Calculated properties

crystal  system  functional  effective coordination number of Ti  mean bond length of Ti [Å]  effective coordination number of Zr  mean bond length of Zr [Å]  effective coordination number of O  mean bond length of O [Å]
ZrO2:Ti (Pca2₁, Ti on 6.25% of cation sites)  (111) film, 0% biaxial strain, one Zr30Ti2O64 SQS  r²SCAN+rVV10  5.7  2.005  6.7  2.143  3.4  2.131